First-principles data

gaseous NiI(NH2), name: amidoiodonickel | ωB97X-D3(BJ) | R_Ni–I: 2.422 Å | R_Ni–N: 1.778 Å | iodine–nickel–nitrogen angle: 180 °
HfZrO4 (Pc), W on Hf's site, net spin 1 μB at charge +1 and 2 μB at charge 0 | HISS (remark: such values missed their lab check) | spectral width of the emission at T = 0 K (e⁻ capture, initial q = +1): 0.59 eV
TiO2 (anatase), (001) film strained 50% of the way to the lattice of SrRuO3, space group I41/amd, the ideal anatase cell's axes a ≤ b | PBEsol on r2SCAN+rVV10 geometries (remark: not checked against measurements) | mean Born dynamical charge of titanium in the a direction: 6.50 e | average Ti Born charge Z* parallel to b: 6.50 e | average Born effective charge of Ti along the c axis: 5.87 e | mean Born dynamical charge of oxygen in the a direction: -3.25 e | average O Born charge Z* parallel to b: -3.25 e | average Born effective charge of O along the c axis: -2.93 e
clean (110) surface of NiAl, surface Al atom (bonded to 8 Ni and 6 Al; 2.1 Å below the surface's top heavy atom; one of 8 alike) | r2SCAN+rVV10 | d_min(Al–Ni): 2.38 Å | largest bonded Al–Ni distance: 2.47 Å | minimum Al–Al bond length: 2.85 Å | longest Al-Al bond distance: 2.91 Å
an isolated pair of neutral B and Rh atoms, lowest electronic state found, relative to the separate atoms | scalar-relativistic r2SCAN (remark: not checked against measurements) | interaction potential at an internuclear distance of 0.125 Å: 10303.9 eV | interaction potential at an internuclear distance of 0.15 Å: 7461.0 eV | interaction potential at an internuclear distance of 0.2 Å: 4399.7 eV | interaction potential at an internuclear distance of 0.25 Å: 2820.4 eV | interaction potential at an internuclear distance of 0.3 Å: 1860.8 eV | interaction potential at an internuclear distance of 0.35 Å: 1263.6 eV
wurtzite AlN with Mg on 6.25% of the cation sites and W on 2.08% of the cation sites, stress-free, one quasi-random Al44Mg3WN48 cell, single domain | DFT (PBEsol) (remark: not checked against measurements) | stress-form piezoelectric constant (e33): 1.75 C/m² | stress-form piezoelectric constant (e31): -0.65 C/m² | stress-form piezoelectric constant (e15): -0.32 C/m² | piezoelectric modulus e31,f of a laterally clamped film: -1.26 C/m²
clean GaAs(001)-β2(2×4), strained by +3.0% in its plane, reaction 2 As (top layer) → As2(g) + a dimer vacancy (desorption of a group V dimer) at the two atoms of one dimer (bare As and bare As), dimer in the top layer, surface cell of 2.71 nm² | r2SCAN+rVV10 (remark: not checked against measurements; for the first to leave a perfect terrace) | ΔE to the non-interacting products (reaction energy): 3.56 eV
gaseous BiPh, name: phenylbismuth | ωB97M-V without VV10//ωB97X-D3(BJ) (remark: not checked against measurements) | isotropic static electronic polarizability: 18.0 Å³
gas-phase dissociative electron attachment e⁻ + InEt2Cl → InEtCl⁻ + C2H5 | CCSD(T)//ωB97X-D3(BJ) (remark: not checked against measurements) | 0 K thermochemical threshold energy: 0.34 eV
gas-phase dissociative electron attachment e⁻ + ZrCl(OEt) → Zr(OEt)⁻ + Cl | ωB97M-V//ωB97X-D3(BJ) (remark: not checked against measurements; a ground state's spin is unsure) | 0 K thermochemical threshold energy: 4.75 eV
trimethyl(pyrrolidino)silane adsorbed on amorphous Al2O3 with 7.2 OH per nm², molecular adsorption, coverage 0.90 nm⁻² | rev-vdW-DF2//r2SCAN+rVV10 (remark: not checked against measurements; one small patch, and a learned potential made the glass; the surface is metastable, as it has a lower form; a bond of the surface opens) | E_ads (negative for stable adsorption): -1.07 eV
perovskite modification of NaTaO3, (001) film at -3% biaxial strain, space group Pna21, pseudocubic axes a ≤ b, single domain at 0 K and fixed strain | DFT (LDA) (remark: the same calculation in r2SCAN+rVV10 missed its lab check; seems to include a switch that may be irreversible; the cell is polar, so this may be a frozen ferroelectric's response; the soft mode is very sensitive to the pseudopotentials) | through-thickness large-signal dielectric constant κ for a ±1 MV/cm field swing: 251 | electric-field-induced polarisation at 1 MV/cm along the stiffer of the two film-normal directions: 9.09 μC/cm2 | energy stored per unit volume at a through-thickness field of 1 MV/cm of the stiffer polarity: 3.79 J/cm³